First-principles data

[r2SCAN] Nd2BeO4 in No. 33: bulk modulus = 132 GPa
[r2SCAN] Sc5SiS4 in I4/m, (001) surface: work function = 3.06 eV
[r2SCAN] PbCuOSe in No. 129: net moment = 0.00 μB per atom
[r2SCAN] Mg4V2O9 in No. 165: energy of formation = -2.79 eV per atom